DFT results

compound, symmetry, theory, remark, E_f [eV per atom]
TaOBr3 (tantalum oxytribromide), #39, rev-vdW-DF2, -, -1.65
RuNi2Cu2Al5, #99, r²SCAN, -, -0.53
PtNi6Au, #123, r²SCAN, doubtful: it includes the strain energy of another functional's geometry, 0.00
Ca2IrAlO6, #12, r2SCAN+rVV10, doubtful: it includes the strain energy of another functional's geometry, -2.55
Ti6CuP2, #189, HSE06, -, -0.76
Hf4Fe3Zn, P4/mmm, HSE06, -, 0.04
PbSnMgTe3, #44, PBEsol, -, -0.47
CuCrTe2, #8, PBEsol, not the ground state; doubtful: it includes the strain energy of another functional's geometry, 0.04